Simulation summary

With r²SCAN+rVV10, we obtain for the reaction Ta(NtBu)(NMe2)3 → C10H26N4Ta* + H* (by C-H scission; Ta(NtBu)(NMe2)3 = (tert-butylimido)tris(dimethylamido)tantalum) at a full inhibitor layer of aniline (bound by aniline → C6H6N* + ½ H2; 1.9 per nm²) on clean Ru(0001) (1.57 nm² cell) a Bader charge on the reacting Ru atom in the transition state of 0.05 e, a Bader charge on the reacting C atom in the transition state of 0.36 e and a Bader charge on the reacting H atom in the transition state of -0.16 e.